PBE gives tetragonal Au4Ti (I4/m, No. 87) (remark: doubtful) a density of states N(E) averaged over approximately E_F ± 0.2 eV of 0.514 states/eV per atom.
PBE gives PbSi4Ge5 (Cm) (remark: doubtful) a density of states N(E) averaged over approximately E_F ± 0.2 eV of 0.062 states/eV per atom.
PBE+D3(BJ) predicts that trigonal ZrWS3Se (P3m1, No. 156) (+2.4% biaxial strain in the (0001) plane, other dimensions held) (remark: doubtful) has a density of states N(E) averaged over approximately E_F ± 0.2 eV of 0.240 states/eV per atom.
SCAN gives CsCl-type RuSc a density of states N(E) averaged over approximately E_F ± 0.2 eV of 0.775 states/eV per atom and a Fermi velocity averaged over the Fermi surface of 6.044 10⁵ m/s.